Simulation summary

LaCu2Al9 (I41/amd) by r2SCAN -> formation energy from the elements -0.23 eV atom⁻¹
Sc4AuGeO (Cmcm) by r2SCAN -> 450 nm reflectance 40 %, 550 nm reflectance 46 %, 633 nm reflectance 49 %, 650 nm reflectance 49 %
Rb3CaPb2Cl9 (P-3m1) by r2SCAN+SOC -> spin-orbit-induced spin splitting in the valence band 0.00 meV, valence-band spin-splitting strength αv 0.00 eV Å, conduction-electron spin splitting 0.00 meV, spin-splitting parameter α of the conduction band 0.00 eV Å
AgW3O9F (Cc) by r2SCAN -> density 7.27 g/cc